Crystal & System & Functional & Remark & Desorption energy of the etch product [eV] \\
\hline
sixfold-coordinated site on the α-AlF3 (01-12) surface & reaction AlCl3* → Al vacancy + AlCl3(g) at a top Al atom (originally bonded to 6 F), surface area of 1.92 nm² per cell & r²SCAN+rVV10 & not checked against measurements; a state may be metastable & 3.85 \\
amorphous ZrF4 & reaction Zr(OCH3)2* + 2 F* → Zr vacancy + ZrF2(OCH3)2(g) at a top Zr atom (originally bonded to 6 F), 1.39 nm² cell & RPBE//r²SCAN+rVV10 & not checked against measurements; one site of one small amorphous model & 1.61 \\
(110) ZnF2 with one additional ZnF2 unit & reaction Zn(Me2amd)2* → Zn(Me2amd)2(g) (Me2amd = N,N'-dimethylacetamidinate) at the added Zn atom (originally bonded to 5 F), surface area of 1.65 nm² per cell & r²SCAN+rVV10 & not checked against measurements & 3.38 \\
GaF3(01-12) at its fivefold site & reaction Ga(py)* + 3 F* → Ga vacancy + GaF3(py)(g) (py = pyridine) at a top Ga atom (originally bonded to 5 F), surface area of 2.01 nm² per cell & r²SCAN+rVV10 & not checked against measurements & 5.19 \\